DFT results

compound, space group, theory, Pt–neighbour distance averaged over the 12 closest atoms [Å]
FeNiPt5, Imm2, GGA-PBEsol, 2.713
Mo2Ir5Pt, Amm2, r²SCAN, 2.747
Co4Pt5Cu, Cm, GGA-PBEsol, 2.713